formula  symmetry  case  functional  remark  result
splitting of surface-bound Ir(CH₂CH)(acac) into Ir(CH₂CH)* and acac* at Ir(100)  -  acac: acetylacetonate  optB88-vdW//rev-vdW-DF2  the same calculation in rev-vdW-DF2 missed its lab check  activation energy from the adsorbed reactant 0.78 eV
bare Ni(111)  -  ordered monolayer of the phosphonic acid C6H7O3P (R-PO(OH)2 → RPO3H* + ½ H2, R = phenyl), 3.21 molecules per nm², 1 per cell  optB88-vdW on rev-vdW-DF2 geometries  not checked against measurements; uncertain by about 0.2 μB  FM slab spin moment difference, coated minus uncoated 0.3 μB per molecule
bare GaN(101̄0) surface  -  ordered monolayer of the carboxylic acid C7HF5O2 (R-COOH → RCOO* + H*, R = pentafluorophenyl, H* on a surface anion)  r2SCAN+rVV10 on rev-vdW-DF2 geometries  this kind of calculation missed its lab check  surface coverage that minimizes the energy per molecule (out of 2.43, 3.04 and 4.06) 3.04 molecules/nm²
shorted FeCAP made of (111)-oriented Pca21 Hf₀.₅Zr₀.₅O₂ and Ru(0001) electrodes  -  6 cation planes thick, ordered alloy, hcp Ru strained to fit the film, abrupt single-domain model, polarization counted from cubic fluorite, with Sc in place of all the outermost cations and 1/2 O removed for each outermost cation at its top interface, polarized away from the top interface  r2SCAN+rVV10  not checked against measurements  through-thickness electric field in the film (positive along P, negative against it) -1.3 MV/cm
dissociation of adsorbed Si₂Cl₆ into SiCl₂SiCl₃* and Cl* on Si-terminated CoSi₂(111) bearing 1.8 PF₃ per nm²  -  1.12 nm² of surface per periodic cell  r2SCAN+rVV10//rev-vdW-DF2  the same calculation in rev-vdW-DF2 missed its lab check on clean surfaces' barriers  activation energy from the adsorbed reactant 1.19 eV; transition-state energy relative to the gas-phase reactant 0.56 eV; transition-state energy relative to that on the clean surface, both referenced to the gas phase 0.24 eV
amorphous oxide of In and Ga in the atomic ratio 1:2  -  O atom (of a hydroxyl; neighbours Ga at 1.87 Å (which has 4 O), Ga at 2.20 Å (5 O), Ga at 2.31 Å (5 O); H at 1.008 Å; 1.01 Å from the defect) at interstitial H (charge +1; as a hydroxyl; nearest metals Ga at 2.2 Å, Ga at 2.4 Å, Ga at 2.7 Å, Ga at 2.7 Å and Ga at 2.8 Å)  r2SCAN with a full core hole  such values missed their lab check; a learned potential made the glass; includes a lasting rearrangement of the glass  shift in the O K-edge absorption threshold with respect to the same atom without the defect 1.24 eV; O K-edge absorption centroid shift relative to the same atom without the defect 0.82 eV
N₂H₄* → 2 NH₂* on CO-precovered Rh(111) (9.9 CO/nm²)  -  1.01 nm² of surface per periodic cell  RPBE//rev-vdW-DF2  any barrier to entering the layer is left out  transition-state energy relative to the gas-phase reactant 0.77 eV
H interstitial in amorphous In-Ga-Zn-O (In:Ga:Zn = 1:1:2)  -  realization no. 2 of the 162-atom cell, electron chemical potential at the CBM, atomic reference ½H₂  HISS  a learned potential made the glass; not checked against measurements  formation energy E^f[X^q] of the lowest-energy site, q = +1 -0.57 eV
fifth intermediate in the aqueous cleavage of the Si-N bond of Si(NH2)(OH)2-NHSiH3 (a cluster model of silicon nitride) by HF with H3PO4  -  3 further explicit waters, etchant at 1 mol/L, its parts already together, associative path; at this point: adduct  B3LYP-D4/C-PCM  -  Si–N distance to the leaving group 1.945 angstrom; new Si–F bond length 1.644 angstrom; angle of the new bond relative to the bond to the leaving group 87 deg
the aqueous cleavage of the Ge-Si bond of Ge(OH)-Si at a corner of a ten-atom cage cut from silicon and capped with H, as on a (111) face, with Si elsewhere (a cluster model of SiGe) by HF  -  3 further explicit waters, etchant at 1 mol/L, direct path with no adduct  r2SCAN-D4/SMD//B3LYP-D4  this method missed its lab check  Gibbs free energy of the reactant complex relative to the separated reactants at 25 °C 14.9 kJ/mol; Gibbs free energy of the transition state (Ge–F formation, Ge–Si cleavage, 4 H transfers) relative to the separated reactants at 25 °C 146.7 kJ/mol; ΔG(separated reactants → product complex) at 25 °C 16.9 kJ/mol
amorphous indium gallium zinc oxide with an atomic ratio of In:Ga:Zn = 5:1:3  -  O atom (bonded to 3 In and 1 Zn; 3.84 Å from the defect) at an O vacancy (charge +2; the missing O was bonded to 2 In and 2 Zn; nearest metals In at 2.1 Å, Zn at 2.2 Å, In at 2.6 Å, Zn at 2.8 Å and In at 3.4 Å)  r2SCAN meta-GGA  such values missed their lab check; a learned potential made the glass  C_Q (e²qQ/h) of ¹⁷O -2.26 MHz; η (EFG) 0.64
single Fe adatom on β-Si3N4(10-10) with 4.5 NH2 and 4.5 NH per nm²  -  without surface reaction  HSE06+D3(BJ)//r2SCAN+rVV10  the same calculation in r2SCAN+rVV10 missed its lab check; may include a change of the surface itself; rests on an intact structure that is metastable against reacting with the surface  adatom adsorption energy vs. free atom, sign chosen so that positive means bound 1.01 eV
third intermediate in the aqueous cleavage of the Si-Si bond of SiHF-Si on an edge of a ten-atom cage cut from silicon and capped with H, as on a (100) face (a cluster model of silicon) by NH2O⁻  -  3 further explicit waters, etchant at 1 mol/L, associative path; at this point: with the bond broken and a new group on the center  ωB97M-V/SMD//B3LYP-D4  -  q_IAO(central Si) 1.31 e; IAO charge on the leaving Si -0.42 e
Ti2AlC  P63/mmc  Ca migration by the vacancy mechanism, on Al's site, paired with a vacancy of Al  r2SCAN meta-GGA  a structure wasn't relaxed in its final electronic state  Bader charge of Ca in the lowest-energy configuration 0.98 e; magnetic moment of the calcium atom in the minimum-energy configuration 0 μ_B; relaxation volume in the lowest-energy state 10.1 Å³; d_min(Ca-Ti) in the lowest-energy configuration 2.91 angstrom; d_min(Ca-Al) in the lowest-energy configuration 3.13 angstrom
amorphous oxide of In and Ga in the atomic ratio 2:1  -  O atom (bonded to 2 In and 2 Ga; 2.54 Å from the defect) at interstitial H (charge +1; as a hydroxyl; nearest metals In at 2.5 Å, In at 2.7 Å, Ga at 2.7 Å, In at 2.7 Å and In at 2.9 Å)  r2SCAN meta-GGA  such values missed their lab check; a learned potential made the glass  C_Q (e²qQ/h) of ¹⁷O -2.36 MHz; η (EFG) 0.47
reaction Zr(N(CH3)2)3(Cp)* → Zr(N(CH3)2)2(Cp)* + N(CH3)2* on Si-terminated ZrSi2(021) (axes c < a < b)  -  -  harmonic transition-state theory on rev-vdW-DF2  this method missed its lab check on barriers  log₁₀ of the forward rate constant k_f (s⁻¹) at 200 °C 8.2; log₁₀ of the forward rate constant k_f (s⁻¹) at 300 °C 8.9; log₁₀ of the forward rate constant k_f (s⁻¹) at 400 °C 9.4; log₁₀(k_−1/s⁻¹), reverse step, per site with θ = 1 for each reacting adsorbate, T = 300 °C -6.6; log10 of the reactive sticking coefficient at 300 °C -0.6
gaseous ZnCl2(OH2)  -  name: aquadichlorozinc  binary-encounter-Bethe (BEB) theory on G0W0 levels//ωB97X-D3(BJ)  not checked against measurements  total electron-impact ionization cross section at 12 eV 0.262 Å²; total electron-impact ionization cross section at 15 eV 1.85 Å²; total electron-impact ionization cross section at 20 eV 4.41 Å²; total electron-impact ionization cross section at 30 eV 8.09 Å²; total electron-impact ionization cross section at 50 eV 11.2 Å²; total electron-impact ionization cross section at 70 eV 12.0 Å²
HfZrO4  Pc  N on O's site, on the O site with 1 Hf + 2 Zr neighbours at a mean 2.11 Å, net spin 0 μB at charge +3 and 1 μB at charge +2, in a metastable form at charge +2  DD-r2SCAN  it has rearranged away from the named sites; a lower electronic state was found; one vibration describes it poorly; such values missed their lab check  S_HR in charge state +3, from the geometry of charge state +2 33; effective phonon frequency ħΩ for charge state +3 in the +3/+2 configuration coordinate diagram 72 meV; S_HR in charge state +2, from the geometry of charge state +3 100; effective phonon frequency ħΩ for charge state +2 in the +3/+2 configuration coordinate diagram 35 meV
amorphous oxide of Ga and Zn in the atomic ratio 2:1  -  O atom (bonded to 1 Ga and 2 Zn; 3.26 Å from the defect) at interstitial H (charge +1; as a hydroxyl; nearest metals Ga at 2.2 Å, Ga at 2.4 Å, Ga at 2.6 Å, Ga at 3.1 Å and Zn at 3.3 Å)  LAK on r2SCAN geometries  such values missed their lab check; a learned potential made the glass  C_Q (e²qQ/h) of ¹⁷O 5.11 MHz
protolytic elimination of HCl from BClI₂ + HI to form BI₃ in the gas phase  -  -  transition-state theory with Eckart tunneling on PBE0-D3(BJ)//ωB97X-D3(BJ)  the same calculation in ωB97M-V missed its lab check on rates  decadic logarithm of the reaction rate constant in cm³ per molecule per second at 100 °C in the high-pressure limit -25.1; decadic logarithm of the reaction rate constant in cm³ per molecule per second at 200 °C in the high-pressure limit -22.7; decadic logarithm of the reaction rate constant in cm³ per molecule per second at 300 °C in the high-pressure limit -21.0; decadic logarithm of the reaction rate constant in cm³ per molecule per second at 400 °C in the high-pressure limit -19.9
Nb at an Ru site in a-Ru₈₀P₂₀  -  averaged over sites  r2SCAN meta-GGA  this method missed its lab check; a learned potential made the glass; sites were chosen for an easy hop of the host's atom  vacancy-hop activation energy relative to Ru self-diffusion (migration barrier difference minus binding energy) -0.73 eV
amorphous oxide of In and Ga in the atomic ratio 1:5  -  O atom (neighbours Ga at 1.84 Å (which has 4 O), Ga at 1.89 Å (3 O), In at 2.48 Å (6 O); 2.78 Å from the defect) at interstitial H (charge -1; as H on metal; nearest metals Ga at 1.6 Å, Ga at 2.9 Å, In at 3.4 Å, In at 3.4 Å and Ga at 3.5 Å)  LAK on r2SCAN geometries  such values missed their lab check; a learned potential made the glass; usually not the lowest form at this charge  C_Q (e²qQ/h) of ¹⁷O 4.87 MHz; η (EFG) 0.35
O vacancy with added H near the interface of orthorhombic Hf₀.₅Zr₀.₅O₂(100) on amorphous SiO₂  -  3.0 Å from interface 1, on the orthorhombic Hf₀.₅Zr₀.₅O₂ side  HSE06 hybrid DFT  one site in one model; a nearby site is lower; a lower state of another sort isn't counted; the passivant doesn't stay bonded at the defect; its depth differs with its charge; not checked against measurements  binding energy (positive if bound) relative to a free H atom (Fermi level at the VBM of orthorhombic Hf0.5Zr0.5O2) 5.41 eV; binding energy (positive if bound) relative to a free H atom (Fermi level at mid-gap of orthorhombic Hf0.5Zr0.5O2) 2.63 eV
InGaZnO₄  P2/m  W substituting for Ga, Ga and Zn ordered in rows, charge +2, spin 1/2, about Cs symmetry, nucleus: Zn with 4 O at 1.92 to 2.06 Å, 3.3 Å from the atom with the most spin, mean of 2 alike  r2SCAN on HSE06 geometries  sensitive to the k-mesh; the isotropic part lacks core polarization  ⁶⁷Zn isotropic hyperfine interaction A_iso 0.99 MHz; ⁶⁷Zn anisotropic hyperfine constant b (A∥ = a + 2b) 0.09 MHz